Computed values

crystal, space group, case, theory, remark, result
tetragonal Zr2TaNbNi4Ge8, I4mm, -, optB88-vdW, -, density of states within about 0.4 eV of the Fermi energy 0.625 states/eV per atom
In8P7As, Amm2, "neutral In vacancy (site 2 of 6), 32-atom cell, from the pure elements", LDA, doubtful: it includes the strain energy of another functional's geometry, defect formation enthalpy ΔHf 4.44 eV